Computed values

monoclinic zinc metasilicate pyroxene | r2SCAN meta-GGA | crystal density: 4.24 g/cm³ | signed distance to the hull of all other phases (positive above): 28 meV/atom | E_coh: 5.40 eV per atom; vs measured: ZnSiO3 (ilmenite, R-3): density = 5.253 g/cm³ (X-ray density, powder X-ray diffraction)
ordered MgSe0.5S0.5 [Pna21, No. 33] | r2SCAN meta-GGA | κ_ph,a (300 K, r2SCAN BTE): 11.09 W/m-K | lattice thermal cond. κ_latt ∥ b (T = 300 K, r2SCAN, Boltzmann eq.): 10.77 W/m-K | phonon thermal conductivity along the c axis at room temperature from r2SCAN Boltzmann transport calculations: 12.13 W/m-K | MFP below which phonons contribute 50% of κ_lat at room temperature (r²SCAN, BTE): 110.4 nm | isotope-pure κ_ph at room temperature, averaged over directions (BTE, r2SCAN): 11.89 W/m-K | Γ_4ph/Γ_total of heat-carrying phonons at room temperature (r2SCAN, BTE): 9.2 %
sodium zinc aluminum sulfide (NaZnAlS3) [Cc, No. 9] | r2SCAN meta-GGA | high-frequency dielectric constant: 4.21 | lowest zone-centre optical mode frequency: 77 1/cm | maximum phonon frequency ω_max at Γ (with NAC): 522 1/cm
hafnium technetium oxide (Hf5Tc3O) [P4/mmm, No. 123], (001) surface | DFT (PBEsol) | surface energy per unit area: 1.48 J/m2
Zr-Mn-Fe compound ZrMn2Fe3 [R3m, No. 160] | r2SCAN meta-GGA | theoretical band-gap energy: 0.00 eV
Nb3FeBa2K2O12 [R3m, No. 160] | r²SCAN+U | bulk modulus: 146 GPa
TlSb2O6 [P42/mnm, No. 136], (001) surface | r2SCAN meta-GGA | surface energy per unit area: 0.44 J/m2
sodium aluminum dioxide [Ia-3d, No. 230] | r2SCAN meta-GGA | enthalpy of formation: -2.73 eV per atom; vs measured: NaAlO2 (Pna21): formation enthalpy = -1133 kJ/mol (298 K)
yttrium metaborate [Pbcn, No. 60] | HSE06 hybrid DFT | net magnetization: 0.00 μ_B/atom
AlMoO4H2 [P21, No. 4] | r²SCAN+U | crystal density: 4.74 g/cm³ | signed distance to the hull of all other phases (positive above): 39 meV/atom
nickel(II) metavanadate [P21/c, No. 14] | r2SCAN meta-GGA | net magnetization: 0.00 μ_B/atom
rubidium indium iodide (RbInI2) [Pnma, No. 62] | r²SCAN+rVV10 | net magnetization: 0.00 μ_B/atom
Al2BaSb2O7 [R32, No. 155] | r²SCAN+rVV10 | net magnetization: 0.00 μ_B/atom
Y-Au-Al compound Y4AuAl12 [Im-3m, No. 229] | r2SCAN meta-GGA | enthalpy of formation: -0.50 eV per atom
Sc-Mg-Cu-Au compound ScMgCuAu [F-43m, No. 216] | phonons alone in r²SCAN, at 300 K | electron MFP at room temperature from r²SCAN: 6.9 nm
barium beryllium oxide (BaBe3O4) [P-62c, No. 190], (0001) surface | r2SCAN meta-GGA | surface energy per unit area: 0.76 J/m2
tin iridium fluoride (Sn3IrF3) [Im-3, No. 204] | r²SCAN+rVV10 | net magnetization: 0.00 μ_B/atom
ordered Ba0.5Sr0.5Mg2N2 [P-3m1, No. 164] | r2SCAN meta-GGA | modulus of rigidity: 69 GPa | Young's modulus (Y): 168 GPa
Tl4Ge8S3 [R-3m, No. 166] | r²SCAN+rVV10 | net magnetization: 0.00 μ_B/atom
VP2O7 [Fdd2, No. 43] | r²SCAN+U | crystal density: 2.91 g/cm³ | signed distance to the hull of all other phases (positive above): 28 meV/atom
Pt-Zn-Al compound Pt4Zn3Al [I4/mmm, No. 139] | G0W0 from r²SCAN | τ_e at 2 eV (G₀W₀): 13.2 fs | inelastic mean free path of electrons at 2 eV from one-shot GW: 15.8 nm | inelastic mean free path of electrons at 5 eV from one-shot GW: 3.9 nm | hot-hole lifetime at 2 eV (G0W0): 24.3 fs | hole λ_inel (2 eV, G₀W₀): 10.1 nm
Mg-Pt-In compound Mg3Pt4In8 [Pm-3m, No. 221] | r²SCAN+rVV10 | net magnetization: 0.00 μ_B/atom
Sr6La2Al4O15 [Cc], species: O2 | HSE06 hybrid DFT | O2 release energy: 10.58 eV per molecule | relative mass loss Δm/m_0 for the first O2 release step: 1.9 %
NpNbO6 [R-3] | r2SCAN meta-GGA | net magnetization: 0.00 μ_B/atom